DFT results

| Formula | Space group | Theory | Interband ε2 at 3 eV | Interband ε2 at 5 eV |
|---|---|---|---|---|
| orthorhombic BaZnSi (barium zinc silicide) | Pmmm | r2SCAN | 12 | 6.8 |